Computed values

TiNiGeSi (Pm) was studied in DFT-LDA (remark: doubtful: it includes the strain energy of another functional's geometry), where its E$_f$ equals -0.46 eV per atom. LaGaTe$_2$ (Pmn2$_1$) was studied in MS-PBEl (remark: doubtful: it includes the strain energy of another functional's geometry), where its E$_f$ equals -1.12 eV per atom. Mg$_2$GeSiN$_4$ (I$\bar{4}$) was studied in RPA@r2SCAN, where its E$_f$ equals -0.98 eV per atom. Within PET-OMat-S (machine-learned potential), Ir$_4$CoPtNi$_2$ (P$\bar{4}$m2) (1/1 superlattice) is found to have an E$_f$ of 0.00 eV per atom. SnSi$_2$Ge$_2$C (Pc) (2/2 superlattice) was studied in DFT (PBEsol), where its E$_f$ equals 0.33 eV per atom. Within hybrid DFT (HSE06), RbScSe$_2$ (R3m) is found to have an E$_f$ of -1.79 eV per atom. PdNiGe (P4/nmm) was studied in hybrid DFT (HSE06) (remark: doubtful: it includes the strain energy of another functional's geometry), where its E$_f$ equals -0.58 eV per atom. ZrNbVMn (P4/mmm) (1/1 superlattice) was studied in RPA@r2SCAN, where its E$_f$ equals 0.03 eV per atom. Within revTPSS, BaSrCaMgCd$_2$Sb$_2$As$_2$ (Cm) (1/1 superlattice) (remark: doubtful: it includes the strain energy of another functional's geometry) is found to have an E$_f$ of -0.82 eV per atom. Within r2SCAN+SOC, LaPd2SbAs (P4/nmm) (remark: doubtful: it includes the strain energy of another functional's geometry) is found to have an E$_f$ of -1.02 eV per atom. Within hybrid DFT (HSE06), zinc thiogallate (P$\bar{4}$2m) is found to have an E$_f$ of -0.84 eV per atom. YNi$_2$In (Pmma) was studied in SevenNet-l3i5 (machine-learned potential), where its E$_f$ equals -0.47 eV per atom. Hf4IrNi2Zn (R-3m) was studied in DFT (PBEsol), where its E$_f$ equals -0.54 eV per atom. Within SevenNet-l3i5 (machine-learned potential), ZrMnZn3Cu (R3m) is found to have an E$_f$ of -0.13 eV per atom. Pd$_2$Pt$_2$SiGe (P3m1) (1/1 superlattice) was studied in OFR2 (remark: doubtful: it includes the strain energy of another functional's geometry), where its E$_f$ equals -0.56 eV per atom. SrAg$_2$Pd (Cmcm) was studied in vdW-DF2 (remark: doubtful: it includes the strain energy of another functional's geometry), where its E$_f$ equals -0.43 eV per atom. LaZrMn$_4$ (Pmma) (2/2 superlattice) was studied in DFT (PBEsol), where its E$_f$ equals 0.08 eV per atom. Within DFT (r2SCAN), Ca$_2$MgBeSb$_2$H$_2$ (P3m1) (3/3 superlattice) is found to have an E$_f$ of -0.63 eV per atom. Within DFT (r2SCAN), AgAuIn$_4$ (P4/mbm) (2/2 superlattice) is found to have an E$_f$ of -0.13 eV per atom. Within PET-MAD-S 1.6 (machine-learned potential), ordered Pd$_2$Te$_{0.5}$S$_{0.5}$ (P$\bar{3}$m1) (2/2 superlattice) is found to have an E$_f$ of -0.15 eV per atom. TaTiSi$_2$ (P2$_1$/m) (4/4 superlattice) was studied in MS-B86bl, where its E$_f$ equals -0.55 eV per atom. CaRhSi (P4/nmm) was studied in SG4, where its E$_f$ equals -0.86 eV per atom. TaNbS4 (P-3m1) (2 + 2 superlattice) was studied in r2SCAN+D3(BJ), where its E$_f$ equals -1.26 eV per atom. Zr$_8$Rh$_2$FeNi (P422) (1/1 superlattice) was studied in LAK (remark: doubtful: it includes the strain energy of another functional's geometry), where its E$_f$ equals -0.25 eV per atom. Within DFT (PBEsol), CrRh$_3$Zn$_2$ (P4/mmm) is found to have an E$_f$ of -0.25 eV per atom. ScNi$_4$Au (F$\bar{4}$3m) was studied in SevenNet-0 (machine-learned potential), where its E$_f$ equals -0.40 eV per atom. Within rVV10, Ba$_2$PtCu (R3m) (remark: doubtful: it includes the strain energy of another functional's geometry) is found to have an E$_f$ of -0.48 eV per atom. Within hybrid DFT (HSE06), WC-type molybdenum phosphide (remark: doubtful: it includes the strain energy of another functional's geometry) is found to have an E$_f$ of -0.74 eV per atom. BaLaLuO$_2$ (Pmmn) (2/2 superlattice) was studied in DFT (PBEsol), where its E$_f$ equals -2.27 eV per atom. ScInNb$_2$O$_8$ (P2$_1$) (2/2 superlattice) was studied in BLYP (remark: doubtful: it includes the strain energy of another functional's geometry), where its E$_f$ equals -2.74 eV per atom. AlGaSe2Te (R3m) was studied in optPBE-vdW (remark: doubtful: it includes the strain energy of another functional's geometry), where its E$_f$ equals -0.54 eV per atom. Within BEEF-vdW, Ti3Ag (Pm-3n) is found to have an E$_f$ of 0.07 eV per atom.